With HISS+SOC, we obtain for Pt5Zn (Cmmm, orthorhombic) a volume of 14.7 Å³ per atom.
Calculations on Mg2CoAl3 (P63/mmc, hexagonal) with PET-OMat-S (machine-learned potential) (remark: without LO-TO splitting) yield a top optical phonon of 464 cm⁻¹.
With DFT-LDA, we obtain for H4GeNCl3 (R3) (at 2 GPa) a theoretical band gap of 0.76 eV.
Calculations on Tl2SnCd2Te4 (C2/m, monoclinic) with optB88-vdW (remark: doubtful: it includes the strain energy of another functional's geometry) yield an energy of formation of -0.32 eV per atom.
Experimentally, Si0.5Ge0.5 (alloy, amorphous) has an optical gap of 1.43 eV (film, hydrogenated a-Si,Ge:H, about 50 at.% Ge, magnetron sputtered, Tauc plot). With GW (G₀W₀@r2SCAN), we obtain for ordered Si0.5Ge0.5 (Pmm2, orthorhombic) a theoretical band gap of 1.13 eV.
Calculations on AuIrSe2 (R-3m) with vdW-DF3-opt1 (remark: doubtful: it includes the strain energy of another functional's geometry) yield an energy of formation of -0.17 eV per atom.
Calculations on MgCdZn2O4 (P3m1, trigonal) with r²SCAN (remark: without LO-TO splitting) yield a top optical phonon of 604 cm⁻¹.
Calculations on Ca3AlN (Pm-3m, cubic) with DFT-LDA (remark: without LO-TO splitting) yield a top optical phonon of 298 cm⁻¹.